{"formula": "CdGeHgS4", "sg": "I-4", "xc": "HSE06+D3", "enthalpy of formation [eV/atom]": -0.47}
{"formula": "Pb2Se2SrTe", "sg": "P-3m1", "xc": "r²SCAN+rVV10", "enthalpy of formation [eV/atom]": -1.16}
{"formula": "IrPtSn2", "sg": "P-3m1", "xc": "optB86b-vdW", "enthalpy of formation [eV/atom]": -0.40}
{"formula": "Ba24In15BiP32", "sg": "P1", "xc": "HSEsol", "enthalpy of formation [eV/atom]": -0.93}
{"formula": "O6P4", "sg": "P2_1/m", "xc": "r²SCAN+rVV10", "enthalpy of formation [eV/atom]": -1.61, "experiment": "formation enthalpy -1640.1 kJ/mol, or -1.6998 eV/atom (derived using P4O10 formation enthalpy of -2983.1 kJ/mol)"}
{"formula": "CrFeO5P", "sg": "Pnnm", "xc": "r²SCAN+U", "enthalpy of formation [eV/atom]": -2.23}
{"formula": "ScNbSi", "sg": "I4/mmm", "xc": "r²SCAN", "enthalpy of formation [eV/atom]": -0.67}
{"formula": "MoSbSn", "sg": "P4/mbm", "xc": "r²SCAN", "enthalpy of formation [eV/atom]": 0.08}